Calculated properties

Crystal  Symmetry  Functional  Result
Ir1 Mn3 Rh12  P4/mmm  r²SCAN  average volume of manganese atoms by Bader partitioning 9.9 Å³; average volume of rhodium atoms by Bader partitioning 14.6 Å³; average volume of iridium atoms by Bader partitioning 15.1 Å³
Ca3Ag4Ga2  C2/m  r²SCAN  average volume of calcium atoms by Bader partitioning 14.7 Å³; average volume of silver atoms by Bader partitioning 28.2 Å³; average volume of gallium atoms by Bader partitioning 23.7 Å³
F4 O2 Os1 Tl2  C2/m  r²SCAN  average volume of thallium atoms by Bader partitioning 26.5 Å³; average volume of osmium atoms by Bader partitioning 10.3 Å³; average volume of oxygen atoms by Bader partitioning 14.7 Å³; average volume of fluorine atoms by Bader partitioning 13.6 Å³
As2 Te1 Zr1  Pm  r2SCAN+rVV10  average volume of zirconium atoms by Bader partitioning 15.0 Å³; average volume of arsenic atoms by Bader partitioning 23.9 Å³; average volume of tellurium atoms by Bader partitioning 38.4 Å³
F9 Rb1 Te2  P-1  r2SCAN+rVV10  average volume of rubidium atoms by Bader partitioning 24.5 Å³; average volume of tellurium atoms by Bader partitioning 15.9 Å³; average volume of fluorine atoms by Bader partitioning 15.1 Å³
Ag4 Ba1 Ge1  Cmcm  r²SCAN  average volume of barium atoms by Bader partitioning 27.9 Å³; average volume of silver atoms by Bader partitioning 22.7 Å³; average volume of germanium atoms by Bader partitioning 24.3 Å³
Dy2Mo3O10(SeO3)2·H2O  P21/m  r²SCAN  average volume of dysprosium atoms by Bader partitioning 13.2 Å³; average volume of molybdenum atoms by Bader partitioning 9.1 Å³; average volume of hydrogen atoms by Bader partitioning 1.7 Å³; average volume of selenium atoms by Bader partitioning 15.2 Å³; average volume of oxygen atoms by Bader partitioning 14.7 Å³
Co2 Zn1 Zr1  P4/mmm  r²SCAN  average volume of zirconium atoms by Bader partitioning 12.9 Å³; average volume of cobalt atoms by Bader partitioning 14.4 Å³; average volume of zinc atoms by Bader partitioning 13.5 Å³
Ag1 Ca1 In2  Cmcm  r²SCAN  average volume of calcium atoms by Bader partitioning 15.2 Å³; average volume of silver atoms by Bader partitioning 25.1 Å³; average volume of indium atoms by Bader partitioning 28.0 Å³
Ag1 C2 Li2 O6  P-1  r²SCAN  average volume of lithium atoms by Bader partitioning 3.1 Å³; average volume of silver atoms by Bader partitioning 16.4 Å³; average volume of carbon atoms by Bader partitioning 3.1 Å³; average volume of oxygen atoms by Bader partitioning 15.0 Å³
C17H18FeO  P1  r2SCAN+rVV10  average volume of iron atoms by Bader partitioning 10.3 Å³; average volume of hydrogen atoms by Bader partitioning 6.5 Å³; average volume of carbon atoms by Bader partitioning 9.9 Å³; average volume of oxygen atoms by Bader partitioning 18.2 Å³
Al1 Ir2 Zr1  P4/mmm  r²SCAN  average volume of iridium atoms by Bader partitioning 22.6 Å³; average volume of zirconium atoms by Bader partitioning 12.3 Å³; average volume of aluminum atoms by Bader partitioning 4.5 Å³
Ge1 K1 Po3  P-1  r2SCAN+rVV10  average volume of potassium atoms by Bader partitioning 23.9 Å³; average volume of germanium atoms by Bader partitioning 22.7 Å³; average volume of polonium atoms by Bader partitioning 47.1 Å³
Na3Pd5F12  C2/m  r²SCAN  average volume of sodium atoms by Bader partitioning 8.5 Å³; average volume of palladium atoms by Bader partitioning 17.8 Å³; average volume of fluorine atoms by Bader partitioning 14.2 Å³
C15H13Cl3LuN3O  P-1  r2SCAN+rVV10  average volume of nitrogen atoms by Bader partitioning 13.9 Å³; average volume of hydrogen atoms by Bader partitioning 5.3 Å³; average volume of lutetium atoms by Bader partitioning 12.7 Å³; average volume of carbon atoms by Bader partitioning 10.1 Å³; average volume of oxygen atoms by Bader partitioning 15.2 Å³; average volume of chlorine atoms by Bader partitioning 33.7 Å³
Br2 Eu2 Se1  P-3m1  r2SCAN+rVV10  average volume of europium atoms by Bader partitioning 20.9 Å³; average volume of selenium atoms by Bader partitioning 36.9 Å³; average volume of bromine atoms by Bader partitioning 40.3 Å³